DFT results

| compound | space group | case | theory | result |
|---|---|---|---|---|
| MgHfGa2 intermetallic | P4/mmm, #123 | - | LAK | electronic density of states near the Fermi level (within about 0.2 eV) 0.309 states/eV per atom; average vF 7.826 10⁵ m/s |
| ZrAuAl | P63mc | on the lattice of ZrAuGa | HSE06 hybrid DFT | electronic density of states near the Fermi level (within about 0.2 eV) 0.205 states/eV per atom |
| VPd2Pt intermetallic | P4/mmm, #123 | - | r2SCAN meta-GGA | electronic density of states near the Fermi level (within about 0.2 eV) 0.866 states/eV per atom; average vF 2.882 10⁵ m/s; spin polarization near EF 66.80 %; largest local magnetic moment (spin contribution) 1.708 μB |
| Sc4Se3Si | I4/mmm, #139 | -2% uniaxial strain parallel to [100] | r2SCAN meta-GGA | electronic density of states near the Fermi level (within about 0.2 eV) 0.395 states/eV per atom; strain energy per atom 5.327 meV/atom; σ_uniaxial (tensile > 0) -4.413 GPa |
| Mo2CuAl | I4/mmm | on the lattice of V2CuAl | BLYP | electronic density of states near the Fermi level (within about 0.2 eV) 0.515 states/eV per atom; average vF 5.584 10⁵ m/s |
| Ti4TaV3Mn2 intermetallic | Amm2, #38 | +3% uniaxial strain parallel to [100] | r2SCAN meta-GGA | electronic density of states near the Fermi level (within about 0.2 eV) 1.265 states/eV per atom; strain energy per atom 6.606 meV/atom; σ_uniaxial (tensile > 0) 4.651 GPa |
| ZrCuAg2 | I-4m2 | - | r2SCAN-L | electronic density of states near the Fermi level (within about 0.2 eV) 0.833 states/eV per atom; average vF 3.847 10⁵ m/s |
| titanium niobium gallium carbide TiNbGaC | P-3m1, #164 | - | DFT (PBEsol) | electronic density of states near the Fermi level (within about 0.2 eV) 0.326 states/eV per atom; modulus of rigidity (Hill average) 118.4 GPa; VRH-averaged elastic modulus E 287.7 GPa; elastic modulus C11 328.7 GPa; elastic modulus C12 82.71 GPa; elastic modulus C13 100.3 GPa |